Calculated properties

1. Al₃Ir₂Co in No. 164: LAK (remark: doubtful: it includes the strain energy of another functional's geometry) ΔE_mix vs. Pm3̄m CoAl and Pm3̄m IrAl -18.25 meV per atom